First-principles data

NiPt₃Co₄ (space group C222)
functional: r2SCAN+rVV10
volume: 12.6 Å³ per atom

Nb3VO10 (space group Pm)
functional: r2SCAN+D3(BJ)
density: 4.744 g/cm³
mean distance to the nearest neighbour: 1.795 Å
lattice constant a: 6.534 Å
lattice constant b: 3.737 Å
lattice constant c: 7.023 Å
β of the conventional cell: 91.62 °

InGaPAs (space group P3m1)
functional: PET-OMAD-S (machine-learned potential)
remark: without LO-TO splitting
highest zone-center phonon frequency: 332 cm⁻¹

NiTa (space group P4/nmm)
functional: HSE06
shear modulus (Hill average): 96.73 GPa
Young's modulus (Hill average): 254.5 GPa
elastic constant C11: 318.1 GPa
elastic constant C12: 194.2 GPa
elastic constant C13: 174.1 GPa
elastic constant C33: 347.5 GPa

Ti₂WAl (space group P4/mmm)
functional: PBEsol
elastic constant C13: 107.1 GPa
elastic constant C33: 218.9 GPa
elastic constant C44: 87.72 GPa
Drude plasma energy (mean over directions): 4.208 eV
Drude plasma energy (in the basal plane): 4.552 eV
Drude plasma energy (along c): 3.417 eV

YCo₂Zn (space group R3m)
functional: HSE06
density of states within about 0.2 eV of the Fermi level: 0.294 states/eV per atom
spin polarisation near the Fermi level: 70.30 %
largest spin moment on one atom: 2.038 μB

Au2HgCl2Br2 (space group C2)
functional: PBEsol
remark: without LO-TO splitting
highest zone-center phonon frequency: 303 cm⁻¹

In₂SnS (space group I4̄2d)
functional: LDA
volume: 30.1 Å³ per atom